{"compound": "Rb3RhO2", "space_group": "P41212", "method": "r2SCAN meta-GGA", "remark": "the magnetic order is undecided", "total magnetic moment per atom [μ_B/atom]": 0.33}